{"compound": "B20 CoSi", "space_group": "P213", "system": "Mo substituting for Co, 1 in 16", "method": "SevenNet-0 (machine-learned potential)", "substitution energy E_sub [eV]": 0.78}
{"compound": "AgZnGa", "space_group": "#156", "system": "Ge substituting for Ga, 1 in every 9 substituted", "method": "WC", "remark": "doubtful: it includes the strain energy of another functional's geometry", "substitution energy E_sub [eV]": 0.36}
{"compound": "Ni6Au2Cu2In5", "space_group": "P3m1", "system": "Pt substituting for Ni (site 2 of 6), 1 in 18", "method": "PBEsol", "substitution energy E_sub [eV]": -0.74}
{"compound": "AlB2-type ZrB2", "space_group": "#191", "system": "La substituting for Zr, 1 in every 8 substituted", "method": "OFR2", "substitution energy E_sub [eV]": 3.69}
{"compound": "La2Pt3GaSi4", "space_group": "#21", "system": "Sr substituting for La, 1 in every 6 substituted", "method": "HSE06", "substitution energy E_sub [eV]": 1.48}
{"compound": "HfGe3Si2N8", "space_group": "#12", "system": "As substituting for N (next to 1 Ge, 1 Hf and 2 Si), 1 in every 16 substituted", "method": "LDA", "remark": "doubtful: it includes the strain energy of another functional's geometry", "substitution energy E_sub [eV]": 4.15}
{"compound": "Nb2CN", "space_group": "P-6m2", "system": "Si substituting for C, 1 in 8", "method": "PBEsol", "substitution energy E_sub [eV]": 3.82}
{"compound": "Ca4Cu3Al", "space_group": "Pmm2", "system": "Li substituting for Cu (site 1 of 3), 1 in 12", "method": "rev-vdW-DF2", "remark": "doubtful: it includes the strain energy of another functional's geometry", "substitution energy E_sub [eV]": 0.49}
{"compound": "Be2GeSiP4", "space_group": "#82", "system": "Sb substituting for P, 1 in every 16 substituted", "method": "PBEsol", "substitution energy E_sub [eV]": 1.39}
{"compound": "PdAl", "space_group": "#198", "system": "Ru substituting for Pd, 1 in every 16 substituted", "method": "PBEsol", "substitution energy E_sub [eV]": 1.08}
{"compound": "Ti3VC2N2", "space_group": "#123", "system": "Nb substituting for vanadium, 1 in every 4 substituted", "method": "PET-OMAD-S (machine-learned potential)", "substitution energy E_sub [eV]": -0.20}
{"compound": "Au2CuIn2Sn", "space_group": "#115", "system": "Pd substituting for Cu, 1 in every 4 substituted", "method": "MACE-MPA-0 (machine-learned potential)", "substitution energy E_sub [eV]": -0.60}